{"compound": "(100) Au₆Zr₂Sc surface", "space_group": "C2/m", "system": "6.5 Å thick", "method": "r2SCAN+SOC", "remark": "doubtful: it includes the strain energy of another functional's geometry", "surface formation energy [J/m2]": 1.91}
{"compound": "ScHfRhCo", "space_group": "F-43m", "system": "(110) surface, 11.2 Å film", "method": "HISS", "calculated E_gap [eV]": 0.00}
{"compound": "Ga₂Au₅Ge₂", "space_group": "C2/m", "system": "Si atom occupying a Ga lattice site, on 1 of 6 sublattice sites", "method": "HSE06", "substitution energy [eV]": 0.78}
{"compound": "Ti₈C₃N₂", "space_group": "C2/m", "method": "PBEsol", "formation energy from the elements [eV/atom]": -1.17}